{"formula": "tetragonal MgHg₂CdSe₄", "sg": "I4̄2m", "case": "(001) slab, top layer half a plane of Hg, then 2 Se", "xc": "r2SCAN+rVV10", "surface energy γ [J m⁻²]": 0.28}
{"formula": "rhombohedral Ba₂SrWO₆", "sg": "R3̄", "case": "(0001) slab, top layer half a plane of Sr, then Ba", "xc": "r²SCAN", "surface energy γ [J m⁻²]": 1.02}
{"formula": "orthorhombic AgGaS₂", "case": "(010) slab, top layer S, then AgGa", "xc": "r²SCAN", "surface energy γ [J m⁻²]": 0.43}
{"formula": "triclinic Ga(SO₄)F", "sg": "P1̄", "case": "(100) slab, top layer half a plane of O, then S, half a plane of O and O", "xc": "r²SCAN", "surface energy γ [J m⁻²]": 0.52}
{"formula": "triclinic Fe₁₀O₁₁", "sg": "P1̄", "case": "(100) slab, top layer O, then Fe and FeO", "xc": "r2SCAN+U", "surface energy γ [J m⁻²]": 0.89}
{"formula": "rhombohedral SbSiTe₃", "sg": "R3̄", "case": "(0001) slab, top layer 3 Te, then Si", "xc": "r2SCAN+rVV10", "surface energy γ [J m⁻²]": 0.14}
{"formula": "hexagonal Y₃MnGaS₇", "sg": "P6₃", "case": "(112̄0) slab, top layer Y, then YS₂", "xc": "r²SCAN", "surface energy γ [J m⁻²]": 0.81}
{"formula": "X1-Lu₂SiO₅", "case": "(101̄) slab, top layer O, then O, O and Lu", "xc": "r²SCAN", "surface energy γ [J m⁻²]": 0.96}